| Compound | System | Method | Remark | Segregation energy from the MoSi2 lattice interior, interstitial reference site (negative = stable segregation) [eV] |
|---|---|---|---|---|
| B interstitial at the (103)[010] symmetric tilt GB in C11b MoSi2 | lowest-energy interstitial site, one solute atom per 0.99 nm² | r²SCAN | not checked against measurements | -0.52 |